{"formula": "zinc blende GaP", "case": "(110) facet, 15.6 Å thick layer", "lab value": "electron affinity 3.45 eV (single crystal, (110) face, cleaved surface, approximate preliminary value, photoemission)", "xc": "HSE06@PBE", "electron affinity (EA) [eV]": 3.86}
{"formula": "Ba3P4", "sg": "Fdd2", "case": "(010) facet, 13.8 Å thick layer", "xc": "PBE", "electron affinity (EA) [eV]": 2.32}
{"formula": "GeBi2Te4", "sg": "R3m", "case": "sheet, 1 layer", "xc": "LDA", "remark": "doubtful", "electron affinity (EA) [eV]": 5.01}
{"formula": "rutile MgF2", "sg": "P42/mnm", "case": "(100) surface, 4.6 Å film", "xc": "HSE06@PBE", "electron affinity (EA) [eV]": 2.59}
{"formula": "Cs2F6Si", "sg": "Fm-3m", "case": "(110) facet, 12.5 Å thick layer", "xc": "PBEsol", "electron affinity (EA) [eV]": 1.22}
{"formula": "ordered SrHf0.5Zr0.5O3", "sg": "P21/c", "case": "(001) facet, 11.7 Å thick layer", "xc": "PBE", "electron affinity (EA) [eV]": 2.08}
{"formula": "β-H2NiO2", "case": "two-dimensional crystal, layer count 2", "xc": "r2SCAN", "electron affinity (EA) [eV]": 0.82}
{"formula": "w-BN", "sg": "P63mc", "case": "(11-20) facet, 8.9 Å thick layer", "lab value": "BN (cubic, F-43m): electron affinity -0.3 eV", "xc": "LDA", "electron affinity (EA) [eV]": 3.23}